{"formula": "HCOOH adsorption complex on OH-covered amorphous SiO₂, with 4.1 OH groups/nm²", "case": "coverage 0.69 × 10¹⁴ cm⁻², molecular state", "xc": "HSE06-D3//r²SCAN+rVV10", "remark": "the same calculation in r2SCAN+rVV10 missed its lab check; one small patch, and a learned potential made the glass; the surface is metastable, as it has a lower form", "adsorption energy (negative if bound) [eV]": -0.90}
{"formula": "Si(nPr)(OMe)3 adsorbed on bare Cu2O(111)", "case": "coverage 0.81 × 10¹⁴ cm⁻², molecular state", "xc": "RPBE-D3//r²SCAN+rVV10", "remark": "not checked against measurements", "adsorption energy (negative if bound) [eV]": -1.87}
{"formula": "Mo(C₆H₆)₂ adsorbed on the W(110)(2×1)-O surface with O in threefold hollows at 1/2 ML", "case": "coverage 0.88 × 10¹⁴ cm⁻², molecular state", "xc": "r²SCAN+rVV10", "remark": "not checked against measurements", "adsorption energy (negative if bound) [eV]": -1.27}
{"formula": "atomic nitrogen on hydrogen-terminated germanium (100) (2×1) with one hydrogen per dimer atom", "case": "at an adsorbate coverage of 0.78 per square nanometre", "xc": "r²SCAN+rVV10", "remark": "not checked against measurements; at best metastable, as a reacted form is lower in r2SCAN+rVV10; a bond of the surface opens", "adsorption energy (negative if bound) [eV]": -3.26, "adsorption energy E_ads, with ½ E(N₂) as the adsorbate reference [eV]": 1.54}
{"formula": "GaMe3 adsorbed on bare Ir(111)", "case": "coverage 0.98 × 10¹⁴ cm⁻², molecular state", "xc": "r²SCAN+rVV10", "remark": "this method missed its lab check; at best metastable, as a reacted form is lower in r2SCAN+rVV10", "adsorption energy (negative if bound) [eV]": -0.57}
{"formula": "CF₂ over fluorinated rutile TiO₂(110) bearing F at 5.2 nm⁻² in terminal and 5.2 nm⁻² in bridging sites", "case": "coverage 0.87 × 10¹⁴ cm⁻², molecular state", "xc": "rev-vdW-DF2//r²SCAN+rVV10", "remark": "not checked against measurements; depends on the slab's thickness; the surface is metastable, as it has a lower form; at best metastable, as a reacted form is lower in r2SCAN+rVV10", "adsorption energy (negative if bound) [eV]": -0.17}
{"formula": "BF₃ on wurtzite-type ZnO(101̄0) bearing 3.0 singly coordinated OH, 3.0 bridging OH and 3.0 molecular H₂O per nm²", "case": "coverage 0.75 × 10¹⁴ cm⁻², molecular state", "xc": "HSE06-D3//r²SCAN+rVV10", "remark": "not checked against measurements", "adsorption energy (negative if bound) [eV]": -1.53}
{"formula": "(2,4-dimethylpentadienyl)(ethylcyclopentadienyl)ruthenium adsorbed on hydroxylated α-Al2O3(0001), with 15.3 bridging OH per nm²", "case": "coverage 0.73 × 10¹⁴ cm⁻², molecular state", "xc": "ωB97M-V//r²SCAN+rVV10", "remark": "not checked against measurements", "adsorption energy (negative if bound) [eV]": -1.14}
{"formula": "MoOCl4 adsorbed on bare NiSi(010), in the setting Pnma, whose b is the shortest axis", "case": "coverage 0.89 per nm², intact", "xc": "rev-vdW-DF2", "remark": "not checked against measurements; may include a relaxation of the slab itself; the thin slab distorts; the surface is metastable, as it has a lower form; at best metastable, as a reacted form is lower in r2SCAN+rVV10", "adsorption energy (negative if bound) [eV]": -3.71}
{"formula": "AlCl3 adsorbed on bare InP(110)", "case": "coverage 0.68 per nm², intact", "xc": "rev-vdW-DF2//r²SCAN+rVV10", "remark": "the same calculation in r2SCAN+rVV10 missed its lab check; counts from the monomer, though the vapour can be largely dimers", "adsorption energy (negative if bound) [eV]": -2.13}
{"formula": "SiH₂Cl₂ on GaN(0001) terminated by a 3:1 mix of OH and H₂O on the top Ga atoms", "case": "coverage 0.95 × 10¹⁴ cm⁻², molecular state", "xc": "RPBE-D3//r²SCAN+rVV10", "remark": "not checked against measurements; the slab has an unscreened polarization field; the surface is metastable, as it has a lower form; at best metastable, as a reacted form is lower in r2SCAN+rVV10; a bond of the surface opens", "adsorption energy (negative if bound) [eV]": -0.25}
{"formula": "C₂H₄ adsorption complex on OH-covered amorphous HfO₂, with 6.7 OH groups/nm²", "case": "coverage 0.84 × 10¹⁴ cm⁻², molecular state", "xc": "RPBE-D3//r²SCAN+rVV10", "remark": "not checked against measurements; one small patch, and a learned potential made the glass", "adsorption energy (negative if bound) [eV]": -0.48}
{"formula": "InMe3 adsorbed on bare α-MoO3(010)", "case": "coverage 0.77 × 10¹⁴ cm⁻², molecular state", "xc": "r²SCAN+rVV10", "remark": "not checked against measurements; the gap nearly closes, so it's sensitive to the cell and method; at best metastable, as a reacted form is lower in r2SCAN+rVV10", "adsorption energy (negative if bound) [eV]": -0.64}
{"formula": "Ru(chd)(CO)3 adsorbed on Ru(10-11)", "case": "chd: 1,3-cyclohexadiene", "xc": "rev-vdW-DF2", "remark": "this method missed its lab check; some starts fell apart, so it may be short-lived", "adsorption energy E_ads (negative = bound) [eV]": -4.48, "formation energy taking Ru(s), CH₄(g), H₂O(g) and H₂(g) as the reference states [eV]": 7.53}
{"formula": "dicobalt hexacarbonyl tert-butylacetylene adsorbed on β-Si3N4(0001) with 6.0 NH2 and 6.0 NH per nm²", "case": "coverage 0.67 per nm², intact", "xc": "r²SCAN+rVV10", "remark": "not checked against measurements", "adsorption energy (negative if bound) [eV]": -0.89}
{"formula": "HCl adsorbed on fluorinated bixbyite Y2O3(111), with 9.3 F per nm²", "case": "coverage 0.52 per nm², intact", "xc": "HSE06-D3//r²SCAN+rVV10", "remark": "not checked against measurements; one of several forms of this termination; at best metastable, as a reacted form is lower in r2SCAN+rVV10; a bond of the surface opens", "adsorption energy (negative if bound) [eV]": -0.59}
{"formula": "HI adsorbed on the clean TiN(100) surface", "case": "coverage 0.86 × 10¹⁴ cm⁻², molecular state", "xc": "RPBE", "remark": "the same calculation in r2SCAN+rVV10 missed its lab check; the program warned about an electronic state; at best metastable, as a reacted form is lower in r2SCAN+rVV10", "adsorption energy (negative if bound) [eV]": -0.03}
{"formula": "N₂ adsorbed on O-precovered Mo(110) with 10.7 O atoms per nm²", "case": "surface cell area 1.12 nm²", "xc": "rev-vdW-DF2", "remark": "this method missed its lab check on clean surfaces; the layer has a lower arrangement that the search missed", "adsorption energy E_ads (negative = bound) [eV]": -0.68, "weakening of adsorption relative to the clean surface (positive if weaker) [eV]": 0.93}
{"formula": "H2O adsorbed on bare hexagonal La2O3(0001)", "case": "coverage 0.83 per nm², intact", "xc": "rev-vdW-DF2//r²SCAN+rVV10", "adsorption energy (negative if bound) [eV]": -0.61}
{"formula": "adsorbed cyclo-C(CO)CHCHCHCH on the (211) surface of rhodium", "xc": "RPBE//rev-vdW-DF2", "remark": "the same calculation in rev-vdW-DF2 missed its lab check", "adsorption energy E_ads (negative = bound) [eV]": -2.01, "formation energy referenced to gas-phase H₂O, CH₄ and H₂ [eV]": 7.76}
{"formula": "TiBr₄ on Si-terminated C54 TiSi₂(111) with 8.8 preadsorbed Br atoms per nm²", "case": "surface cell area 1.36 nm²", "xc": "optB88-vdW//rev-vdW-DF2", "remark": "the same calculation in rev-vdW-DF2 missed its lab check on clean surfaces; the surface itself rearranges; it may split as it lands; the layer has a lower arrangement that the search missed; the search may have missed a lower arrangement of the layer; may include a further rebuilding of the surface; the layer is metastable", "adsorption energy E_ads (negative = bound) [eV]": -0.64}
{"formula": "SiMe3Cl adsorbed on Si(100)-(2×1), with one F on each dimer atom", "case": "coverage 0.85 × 10¹⁴ cm⁻², molecular state", "xc": "RPBE-D3//r²SCAN+rVV10", "remark": "not checked against measurements", "adsorption energy (negative if bound) [eV]": -0.33}
{"formula": "GeH₄ on the fully Si–OH terminated 4H-SiC(0001) surface", "case": "coverage 1.02 × 10¹⁴ cm⁻², molecular state", "xc": "ωB97M-V//r²SCAN+rVV10", "remark": "not checked against measurements; an idealized termination", "adsorption energy (negative if bound) [eV]": -0.22}
{"formula": "adsorbed C₂H₄ on Si/Ti-terminated Ti₅Si₃(0001)", "xc": "rev-vdW-DF2", "remark": "this method missed its lab check; the program warned about an electronic state", "adsorption energy E_ads (negative = bound) [eV]": -1.95, "ΔE_f [CH₄(g)/H₂(g) reference] [eV]": 0.41}
{"formula": "Al(CH₃CH(CH₂)CH₃)Cl₂/Al₃Sc(111) (Al/Sc-terminated)", "xc": "optB88-vdW//rev-vdW-DF2", "remark": "the same calculation in rev-vdW-DF2 missed its lab check", "adsorption energy E_ads (negative = bound) [eV]": -1.98, "formation energy taking Al(s), CH₄(g), HCl(g) and H₂(g) as the reference states [eV]": -1.84}
{"formula": "CpH adsorbed on Al-terminated RuAl(100)", "xc": "rev-vdW-DF2", "remark": "this method missed its lab check", "adsorption energy E_ads (negative = bound) [eV]": -1.52, "ΔE_f [CH₄(g)/H₂(g) reference] [eV]": 4.48}
{"formula": "adsorbed SiH₂(CH₃)₂ on Co(0001)", "xc": "rev-vdW-DF2", "remark": "this method missed its lab check; some starts fell apart, so it may be short-lived", "adsorption energy E_ads (negative = bound) [eV]": -0.30, "formation energy referenced to gas-phase CH₄, SiH₄ and H₂ [eV]": 0.17}
{"formula": "ZnEt2 adsorbed on bare β-Mo2N(001)", "case": "coverage 0.69 per nm², intact", "xc": "r²SCAN+rVV10", "remark": "this method missed its lab check; the surface is metastable, as it has a lower form; at best metastable, as a reacted form is lower in r2SCAN+rVV10", "adsorption energy (negative if bound) [eV]": -2.35}
{"formula": "GaMe3 adsorbed on diamond(100)-(2×1), with one H on each dimer atom", "case": "coverage 0.99 × 10¹⁴ cm⁻², molecular state", "xc": "RPBE-D3//r²SCAN+rVV10", "remark": "not checked against measurements", "adsorption energy (negative if bound) [eV]": -0.42}
{"formula": "NH₂ over fluorinated rutile SnO₂(110) bearing F at 4.7 nm⁻² in terminal and 4.7 nm⁻² in bridging sites", "case": "coverage 0.78 × 10¹⁴ cm⁻², molecular state", "xc": "r²SCAN+rVV10", "remark": "not checked against measurements; depends on the slab's thickness", "adsorption energy (negative if bound) [eV]": -0.93}
{"formula": "ZrCp(NMe2)3 adsorbed on Si0.5Ge0.5(100)-(2×1), with one Cl on each dimer atom", "case": "coverage 0.82 per nm², intact", "xc": "HSE06-D3//r²SCAN+rVV10", "remark": "not checked against measurements; the gap nearly closes, so it's sensitive to the cell and method; one random arrangement of the alloy", "adsorption energy (negative if bound) [eV]": -0.68}
{"formula": "Pt(MeCp)Me3 adsorbed on bare MgO(100)", "case": "coverage 0.71 × 10¹⁴ cm⁻², molecular state", "xc": "rev-vdW-DF2//r²SCAN+rVV10", "remark": "not checked against measurements", "adsorption energy (negative if bound) [eV]": -0.56}